* MgCd₂SeTe₂ in P3m1, trigonal, (11-20) slab, 9.1 Å film: PET-MAD-S 1.6 (machine-learned potential) surface energy σ 0.30 J/m²
* PdNiSi₂ in Pmc2₁, orthorhombic, (010) slab, 11.9 Å film: PET-OMat-S (machine-learned potential) surface energy σ 1.52 J/m²
* CsAgCl2 in Cmcm, (001) surface, 5.8 Å film: PET-OMat-S (machine-learned potential) surface energy σ 0.10 J/m²
* LiAg2Cd in Fm-3m, (110) surface, 6.9 Å film: DFT-PBEsol surface energy σ 0.90 J/m²
* IrNiSi₂ in Pmm2, orthorhombic, (110) slab, 6.7 Å film: SevenNet-0 (machine-learned potential) surface energy σ 0.82 J/m²
* Nb in Im-3m, (111) surface, 8.5 Å film: EAM (force field) surface energy σ 2.48 J/m²; vs measured: Nb (Im-3m): mean surface energy 2.1 J/m² (high temperature, near melting point)
* monoclinic GaAlO₃ in C2/m, monoclinic, (100) slab, 11.8 Å film: DFT-PBEsol surface energy σ 0.56 J/m²
* In₂PBr in Pmn2₁, orthorhombic, (100) slab, 8.3 Å film: PET-OMAD-S (machine-learned potential) surface energy σ 0.10 J/m²
* α-Zr in P6₃/mmc, hexagonal, (10-11) slab, 14.8 Å film: MEAM (force field) surface energy σ 2.41 J/m²; vs measured: Zr (α (hcp), P63/mmc): mean surface energy 1.9 J/m²
* Ce₂Cu₃Zn in Cm, monoclinic, (010) slab, 4.4 Å film: DFT-PBEsol surface energy σ 1.40 J/m²
* TiNbAl4 in Amm2, (010) surface, 7.8 Å film: PET-OMat-S (machine-learned potential) surface energy σ 1.88 J/m²
* hexagonal WSi2 in P6222, (11-20) surface, 7.6 Å film: PET-MAD-S 1.6 (machine-learned potential) surface energy σ 2.18 J/m²
* TaVO₅ in Pmn2₁, orthorhombic, (100) slab, 7.5 Å film: revPBE (remark: doubtful: it includes the strain energy of another functional's geometry) surface energy σ 0.31 J/m²
* orthorhombic Ag₃Sn, (100) slab, 9.8 Å film: PET-MAD-S 1.6 (machine-learned potential) surface energy σ 0.72 J/m²
* wurtzite BN, (11-20) slab, 5.1 Å film: DFT-PBE surface energy σ 2.08 J/m²
* B3 AlP, (110) slab, 9.7 Å film: DFT-r2SCAN surface energy σ 1.05 J/m²
* CuSn4 in Ccce, (110) surface, 11.1 Å film: rev-vdW-DF2 (remark: doubtful: it includes the strain energy of another functional's geometry) surface energy σ 0.60 J/m²
* Ni3Cu3Al2 in R-3m, (11-20) surface, 6.1 Å film: MACE-MPA-0 (machine-learned potential) surface energy σ 1.66 J/m²
* CaZrS₃ in Pnma, orthorhombic, (010) slab, 7.4 Å film: DFT-PBEsol surface energy σ 0.70 J/m²
* FeNiB₂ in Amm2, orthorhombic, (010) slab, 7.3 Å film: DFT-PBE surface energy σ 2.87 J/m²
* Co₂NiSi₆ in P-3m1, trigonal, (11-20) slab, 3.8 Å film: DFT (LDA) (remark: doubtful: it includes the strain energy of another functional's geometry) surface energy σ 2.01 J/m²
* Ga3AlAs4 in P3m1, (11-20) surface, 8.0 Å film: DFT-r2SCAN surface energy σ 0.66 J/m²
* Sc₃C₂F in P-3m1, trigonal, (11-20) slab, 8.3 Å film: rSCAN (remark: doubtful: it includes the strain energy of another functional's geometry) surface energy σ 2.25 J/m²
* Sn₂GeSeTe₂ in P3m1, trigonal, (11-20) slab, 8.5 Å film: optB86b-vdW (remark: doubtful: it includes the strain energy of another functional's geometry) surface energy σ 0.43 J/m²
* Sn₆Ge₃PbSi₂ in C2, monoclinic, (100) slab, 13.3 Å film: DFT-PBE surface energy σ 0.71 J/m²
* chalcopyrite ZnSnAs₂, (110) slab, 8.3 Å film: DFT-PBEsol surface energy σ 0.64 J/m²
* TiTaGe₂Si₂ in C2, monoclinic, (100) slab, 4.3 Å film: PET-MAD-S 1.6 (machine-learned potential) surface energy σ 1.46 J/m²
* YScN₂ in P4/mmm, tetragonal, (110) slab, 21.3 Å film: BLYP (remark: doubtful: it includes the strain energy of another functional's geometry) surface energy σ 0.69 J/m²
* HInO₂ in Pmn2₁, orthorhombic, (100) slab, 8.2 Å film: DFT-PBEsol surface energy σ 1.32 J/m²
* MgAg₂ in Cmcm, orthorhombic, (001) slab, 11.9 Å film: PW91 (remark: doubtful: it includes the strain energy of another functional's geometry) surface energy σ 0.71 J/m²
* Ta₂ZrN₃ in P-62m, hexagonal, (10-10) slab, 13.7 Å film: PET-OMAD-S (machine-learned potential) surface energy σ 2.95 J/m²
* TiNbN₂ in I4₁/amd, tetragonal, (001) slab, 6.4 Å film: PET-OMAD-S (machine-learned potential) surface energy σ 1.09 J/m²